DFT results

Within DFT (r2SCAN), a Si dangling bond (backed by three C) with added S near the interface of nitrided SiO2 on the polar faces of 4H-SiC (0.7 Å into the 4H-SiC from interface 1, the Si face, (0001), of 4H-SiC against nitrided SiO2) (remark: one site in one model; a lower structure may be missing; the passivant also bonds to other atoms; its depth differs with its charge; the same calculation in HSE06 missed its lab check) is found to have a thermodynamic transition level ε(+1/0) relative to the 4H-SiC valence band maximum of 0.09 eV.
Within HISS, interstitial O near the interface of Al2O3 on 4H-SiC(0001) (5.0 Å into the 4H-SiC from interface 2, the C face, (000-1), of 4H-SiC against Al2O3, bonded to 1 C + 2 Si at charge +2, bonded to 3 Si at charge -2) (remark: one site in one model; the same calculation in HSE06 missed its lab check) is found to have a thermodynamic transition level ε(+1/0) relative to the 4H-SiC valence band maximum of 0.52 eV.